When a Pt_Pd center (site 3 of 4) in Ca₂ZrPd₉ (P4/mmm) (1 out of 18) is calculated with r²SCAN, the DOS within ~0.4 eV of EF is 0.593 states/eV per atom.